- Th-decorated coherent Ir(111)/Ru(0001) interface, A = 0.77 nm² per solute, coincidence lattice of 1:1 surface meshes, azimuthal rotation 0°, Ru strained by 0.5% and 0.5%: RPBE (remark: the same calculation in r2SCAN missed its lab check; an idealized interface, with no sites tried inside the Ru; the conductor would break within itself first) Rice-Wang change in the work of separation per solute atom (negative if embrittling) (solute on the Ir fracture surface) -3.81 eV
- ordinary-density a-SiO₂ constructed with a bond-switching algorithm, one H2O molecule, at the minimum-energy site of one simulation cell, centre 2.93 Å from the closest atom of the guest-free glass, closest contact H···O = 2.04 Å: PBE0-D3(BJ) on r²SCAN+rVV10 geometries (remark: not checked against measurements; the glass is a bond-switching model) solution energy (from the free gas, negative if bound) -0.47 eV
- Gd-doped monoclinic Hf₀.₂₅Zr₀.₇₅O₂ (P21/c) with Gd on 12.5% of cation sites and charge-compensating vacancies on 3.12% of O sites, stress-free, Zr₂₁Hf₇Gd₄O₆₂ SQS supercell, one configuration: DFT-HSE06 mean static permittivity (at fixed strain) 18.8, lowest principal static permittivity (at fixed strain) 16.4, middle principal static permittivity (at fixed strain) 19.2, highest principal static permittivity (at fixed strain) 20.8
- one fluorine atom introduced into the amorphous Ta₃₆Si₁₄N₅₀ structure, averaged over structural models, half occupation of the deepest site at equilibrium with ideal-gas F₂: PBEsol on rescaled r²SCAN geometries (remark: not checked against measurements; a cell of the glass isn't fully settled; a learned potential made the glass) log10 of the gas pressure in bar (25 °C) -117.1, log10 of the gas pressure in bar (100 °C) -91.8, log10 of the gas pressure in bar (400 °C) -47.0
- non-crystalline In-Zn oxide of metal composition In:Zn = 1:3, O atom (of a hydroxyl; neighbours Zn at 1.95 Å (which has 4 O), In at 2.21 Å (6 O), In at 2.21 Å (5 O); H at 1.060 Å; 1.06 Å from the defect) at interstitial H (charge -1; as a hydroxyl; nearest metals Zn at 2.2 Å, In at 2.4 Å, Zn at 2.5 Å, In at 2.6 Å and Zn at 2.6 Å): DFT-r2SCAN (remark: such values missed their lab check; a learned potential made the glass; it may ionize in a larger cell; metals trap two of the electrons, and in HSE06 such forms are almost never as stable as charge +1; includes a lasting rearrangement of the glass; the sign means little, as η is near 1) quadrupole coupling C_Q of ¹⁷O 1.89 MHz, field-gradient asymmetry η 0.99
- gaseous IrH2F, name: fluorodihydridoiridium: r²SCAN-D4//ωB97X-D3(BJ) (remark: not checked against measurements) vertical ionization energy 9.45 eV, adiabatic ionization energy 9.37 eV, vertical electron affinity 1.07 eV, adiabatic electron affinity 2.28 eV, anion vertical detachment energy 2.48 eV
- 4H-silicon carbide (space group P6₃mc, hexagonal), point defect Bᵢ, total magnetization (μB): 0 for q = +1, 1 for q = 0, metastable minimum for q = +1: HISS + one-dimensional multiphonon theory with HSE06 coupling (remark: one charge is never the lowest (negative U); other routes probably dominate; such values missed their lab check badly, and real capture can be far faster) direct multiphonon capture cross-section at 300 K (electron capture at charge +1) 2.2e-18 cm², direct multiphonon capture cross-section at 300 K (hole capture at charge 0) 1.4e-23 cm²
- the gas-phase reaction BiMe2I → BiMe2 + I: PBE0-D3(BJ) Bi-I distance to the leaving ligand in the reactant 2.818 Å, total Wiberg-Mayer bond order to the leaving ligand 0.90, relaxed force constant of the bond that breaks 131 N/m, Bader charge on the leaving ligand in the reactant -0.43 e, electronic dissociation energy to unrelaxed fragments 265 kJ/mol
- gas-phase dissociation GeH(OMe)3 → GeH(OMe)2 + OCH3: PBE0-D3(BJ)//ωB97X-D3(BJ) (remark: not checked against measurements) bond dissociation energy at 0 K 3.64 eV
- the gas-phase dissociative ionization e⁻ + iPr-amd → (CH3)2CHNCNCH(CH3)2⁺ + CH3 + 2 e⁻, parent molecule: the neutral radical of the N,N'-diisopropylacetamidinato ligand: PBE0-D3(BJ)//ωB97X-D3(BJ) (remark: not checked against measurements) thermochemical threshold energy at 0 K 9.28 eV
- gaseous SnH2F2, name: difluorodihydridotin: ωB97M-V//ωB97X-D3(BJ) change in the cation's energy on relaxing from the neutral's geometry -0.68 eV
- gas-phase dissociative ionization e⁻ + AsH2(SiMe3) → AsH(SiMe3)⁺ (rearranged) + H + 2 e⁻: ωB97M-V//ωB97X-D3(BJ) (remark: not checked against measurements) thermochemical threshold energy at 0 K 10.45 eV
- GaF₃(011̄2) plus one GaF₃ unit, reaction Ga(hfac)2* + F* → GaF(hfac)2(g) at the added Ga atom (originally bonded to 6 F), in-plane supercell area: 2.01 nm2: RPBE//r²SCAN+rVV10 (remark: not checked against measurements) desorption energy of the etch product 0.35 eV
- Ta(HCl)NCl2 adsorbed on N-terminated ε-TaN(10-11): rev-vdW-DF2 (remark: some starts fell apart, so it may be short-lived) Ta-N bond length within the adsorbate 1.96 Å
- silicon, point defect Nbᵢ, charge -1, atom: Si with 4 Si at 2.34 to 2.42 Å and 1 Nb at 2.77 Å, 2.8 Å from the defect: HSE06 ΔSCF on r²SCAN geometries (remark: such values missed their lab check; one k-point can split like atoms by about 0.3 eV; the frozen core may make Si's shifts 10 to 20% too large) core-level Si 2p binding-energy shift (relative to the perfect crystal) -0.40 eV
- the reactant complex of the gas-phase abstraction RhCl(CO)2 + SiCl3 → Rh(CO)2 + SiCl4, doublet: ωB97X-D3(BJ) entropy at 298 K and 1 bar relative to the separated reactants -163.4 J/(mol K), Rh-Si distance (additional bond between the two reactants) 2.26 Å, Rh-Si Mayer bond order (additional bond between the two reactants) 1.01, total Hirshfeld charge on the first reactant's atoms 0.07 e, net spin population on the first reactant's atoms 0.95